Computed values

Formula  Symmetry  Case  Method  Ionisation energy by G0W0 [eV]  Electron affinity by G0W0 at the most stable face [eV]
LiSO3Cl  #12  (001) slab  band alignment in G0W0 (on r2SCAN's bands)  10.06  1.34
elpasolite InAgCs2Cl6  -  (110) slab  band alignment in G0W0 (on r2SCAN's bands)  7.82  4.82
ZnBePoTe  #31  (010) slab  band alignment in G0W0 (on r2SCAN's bands)  5.38  3.20
CaAs2O6  #162  (10-11) slab  band alignment in G0W0 (on r2SCAN's bands)  9.78  3.09